DFT (r2SCAN) predicts that interstitial Be in ZrSiO4 in I41/amd (in the lowest form on its migration path) (remark: not checked against measurements) has an algebraically smallest eigenvalue of P_ij, the elastic dipole tensor, in the +2 charge state with E_F at the valence-band edge (positive if the crystal expands) of 3.0 eV, a median eigenvalue of P_ij for q = +2 and E_F = E_v (positive = lattice expansion) of 5.9 eV and a highest principal component of the elastic dipole tensor, P_max (charge state +2, Fermi level at the valence band maximum, positive for expansion of the host) of 7.1 eV.
r2SCAN+rVV10 predicts that the reaction O-GeH3* + NH3 → O-GeH2(NH2)* + H2 (co-reactant's ligand exchange; following O-H* + Ge2H6 → O-GeH3* + GeH4; the grafted Ge is bonded to one O of the surface; GeH3 = germyl) on SiO2(101) (α-cristobalite, 4.9 single silanols/nm²) (1.63 nm² cell) (remark: this method missed its lab check on barriers) has an activation energy E_a measured from the adsorbed state of 1.67 eV, a relative energy of the TS (separated reactants = 0) of 0.94 eV and a transition-state energy relative to the adsorbed products of 1.39 eV.
RPBE on rescaled r2SCAN geometries predicts that a free-standing 0.59 nm diameter [110] nanowire of TaN in Fm-3m (8 atoms per repeat, as Ta4N4, 300 K, current along the wire) (remark: not checked against measurements) has a ballistic Landauer conductance of 2.00 G₀, a G_ballistic/A of 0.557 ×10¹⁵ S/m², a ballistic G/A as a fraction of the bulk value of 0.345, an electrical conductivity normalized to the bulk value for the same constant relaxation time of 0.216 and a fraction of the ballistic conductance carried by the more conductive spin channel of 50 %.
r2SCAN-D4//ωB97X-D3(BJ) predicts that the gas-phase dissociative ionization e⁻ + Fe(CO)4(PMe3) → Fe(CO)4⁺ + PMe3 + 2 e⁻ (remark: not checked against measurements; the double hybrid and the other functionals disagree; a ground state's spin is unsure) has a thermochemical reaction threshold ΔE(0 K) of 10.10 eV.
r2SCAN+rVV10 gives rutile TiO2 with 1 Mg for Ti and 1 O vacancy in 8 formula units (lowest arrangement found, (101) film clamped to the lattice of SnO2, space group P1, the ideal rutile cell's axes) (remark: not checked against measurements; for one orientation of the dopants; the film keeps a shear from its dopants' order) a cell length a of 4.721 Å, a lattice parameter b of 4.748 Å and a c-axis length of 2.964 Å.
r2SCAN+rVV10 gives FE PbZr0.5Ti0.5O3 (tetragonal, P4mm, (001) orientation) between the Co-terminated faces of two CoAl(001) electrodes shorted together (16 cation planes thick, ending in (Zr,Ti)O2 below and PbO above, ordered alloy, CsCl-type CoAl strained to fit the film, abrupt single-domain model, polarized toward the top interface) (remark: not checked against measurements) a mid-film out-of-plane polarization as a fraction of the bulk value of 92 %.
RPBE ΔSCF on r2SCAN+rVV10 geometries predicts that a C atom (in a molecule with no bond to the surface; bonded to 3 H and Al; one of 2 alike) of intact adsorbed AlMe2(OiPr) on Ru(0001), with a full layer of H in fcc hollows (coverage 0.99 per nm²) (remark: not checked against measurements; at best metastable, as a reacted form is lower) has a C 1s core-level shift vs. C bonded to 3 H and Al in gaseous AlMe2(OiPr) (adsorbate-free surface work function added) of -1.70 eV.
RPBE predicts that Si DB with Si_2O backbonding near the HfO2/Si(001) interface (0.6 Å into the Si from interface 2, the lower (001) face of Si against HfO2, total charge 0, reaction: Si• + HCl → Si-Cl + H) (remark: one path at one site in one model; the released atom ends up bonded, not free; not checked against measurements) has a ΔE_FS vs. DB⁰ + HCl(g) of 0.61 eV.
PW6B95-D3(BJ)//ωB97X-D3(BJ) predicts that the gas-phase formation of Hf(CH3O)(CH3)3 and Al(CH3O)(CH3)2 from Hf(CH3O)2(CH3)2 and Al(CH3)3 via ligand exchange (remark: not checked against measurements) has a Δ_rH(298 K) of 49.7 kJ/mol.
ωB97M-V/C-PCM//B3LYP-D4 gives the aqueous cleavage of the Si-P bond of SiF3-PH2 (a cluster model of phosphorus-doped silicon) by water (3 further explicit waters, in pure water, associative path) (remark: this method missed its lab check; the change with temperature is unreliable) a common logarithm of the transition-state theory (TST) rate per bond per second in pure water at 80 °C of 3.8 and a common logarithm of the transition-state theory (TST) rate per bond per second in pure water at 160 °C of 3.9.
DFT (r2SCAN) predicts that Ge solute at the Σ3 (112)[1-10] STGB in fcc Ir (substituting on the most compressed Ir site, one solute atom per 0.72 nm²) (remark: this method missed its lab check) has a segregation energy relative to a substitutional site in bulk Ir (negative = favorable segregation) of 0.13 eV.
PBEsol on r2SCAN geometries predicts that Sc diffusion by exchange with a vacancy in Ru2Al3 in I4/mmm (on Al's site, paired with a vacancy of Al) (remark: not checked against measurements) has a solute–vacancy binding energy (positive = attractive) of 0.10 eV.
r2SCAN+rVV10 gives the band of the symmetric W-F stretch of F bonded to W (one mode per cell) at the reacting site after the step O-H* + WF6 → O-WF5* + HF on hydroxylated m-HfO2(-111) with 2.3 terminal and 2.3 bridging OH groups per nm² (1.3 nm² cell) (remark: other bonds also changed, which the equation doesn't show; the product may have lower forms) an avg. bond length (stretching bonds) of 1.849 Å and a k_∥ (Cartesian, interatomic, along the bond) of 27.1 eV/Å².
HSE06 on r2SCAN+rVV10 geometries predicts that polar orthorhombic (Pca21) Hf0.5Zr0.5O2 with Sn on 6.25% of the cation sites ((111) film at 0% biaxial strain, one quasi-random Hf15Zr15Sn2O64 cell, lowest unconstrained path found for polarization reversal in 32 formula units) (remark: not checked against measurements) has a polarization switching barrier of 51.5 meV per formula unit.
hybrid DFT (HSE06) gives a Ca_Ga-Fe_Ga pair in GaN (charge +1, spin 5/2, about Cs symmetry, nucleus: Ga with 4 N at 1.91 to 1.96 Å, 3.23 Å from the atom with the most spin, mean of 2 alike) (remark: the ground state is unsure; the isotropic part lacks core polarization) a gallium-69 contact hyperfine constant of 13.1 MHz and a Ga-69 dipolar hyperfine constant A_dip (A∥ = A_iso + 2A_dip) of 1.70 MHz.
PBEsol ΔSCF on r2SCAN+rVV10 geometries gives a B atom (in BCl2; bonded to 2 Cl, and to 2 O of the surface) of the adsorbed product of the step O-H* + BCl3 → O-BCl2* + HCl on hydroxylated (-111) surface of monoclinic ZrO2 with 4.5 bridging OH groups per nm² (coverage 0.75 per nm²) (remark: its lab check passed, but had no case like this; the product may have lower forms) a B 1s core-level binding energy (CLBE, from the surface's pre-adsorption vacuum level, aligned to one measured peak) of 196.94 eV.